Calculated properties

| Compound | Space group | Case | Functional | Result |
|---|---|---|---|---|
| Y5LaSb6 | C2/m | (010) face, 19.6 Å thick | r²SCAN | mean nearest-neighbour (NN) spacing 3.079 Å; film thickness (nucleus to nucleus) 18.09 Å; shortest interatomic distance 2.984 Å |
| Ti2Se | C2/m | (110) face, 9.8 Å thick | r²SCAN | mean nearest-neighbour (NN) spacing 2.554 Å; film thickness (nucleus to nucleus) 9.316 Å; shortest interatomic distance 2.467 Å |
| Ti2Hf2Se5Te3 | Pm | two-dimensional crystal, layer number N = 1 | r2SCAN+D3(BJ) | mean nearest-neighbour (NN) spacing 2.635 Å; thickness excluding van der Waals radii 3.641 Å; lattice parameter a 3.731 Å; lattice parameter b 12.95 Å |
| Pd3Ti2 | Cmcm | (110) face, 4.4 Å thick | r²SCAN | mean nearest-neighbour (NN) spacing 2.464 Å; film thickness (nucleus to nucleus) 3.517 Å; shortest interatomic distance 2.442 Å |
| Rh5Ti4Mg | P4/mmm | (110) face, 4.4 Å thick | r²SCAN | mean nearest-neighbour (NN) spacing 2.484 Å; film thickness (nucleus to nucleus) 2.453 Å; shortest interatomic distance 2.400 Å |
| hafnium tungstate (HfW2O8) | P-3m1 | two-dimensional crystal, 3L | HSE06+D3 | mean nearest-neighbour (NN) spacing 1.789 Å; thickness excluding van der Waals radii 19.52 Å; avg. interlayer spacing 6.283 Å |
| Cu2TlKCl4 | I222 | (010) face, 11.0 Å thick | r²SCAN | mean nearest-neighbour (NN) spacing 2.380 Å; film thickness (nucleus to nucleus) 10.41 Å; shortest interatomic distance 2.112 Å |
| LaYO2Te | I4mm | (100) surface, 6.0 Å film | r²SCAN | mean nearest-neighbour (NN) spacing 2.440 Å; film thickness (nucleus to nucleus) 4.033 Å; shortest interatomic distance 2.099 Å |
| Al5Co4Ta | P4/mmm | (101) face, 8.3 Å thick | r²SCAN | mean nearest-neighbour (NN) spacing 2.406 Å; film thickness (nucleus to nucleus) 7.641 Å; shortest interatomic distance 2.316 Å |
| Al4Ir5W | P4/mmm | (101) face, 11.4 Å thick | r²SCAN | mean nearest-neighbour (NN) spacing 2.523 Å; film thickness (nucleus to nucleus) 11.11 Å; shortest interatomic distance 2.438 Å |
| Cu3Au2Pt2 | P-1 | (001) face, 12.3 Å thick | r²SCAN | mean nearest-neighbour (NN) spacing 2.561 Å; film thickness (nucleus to nucleus) 11.12 Å; shortest interatomic distance 2.486 Å |
| CoCaF4 | I41/a | (001) face, 10.9 Å thick | HSE | mean nearest-neighbour (NN) spacing 1.996 Å; film thickness (nucleus to nucleus) 10.18 Å; shortest interatomic distance 1.918 Å |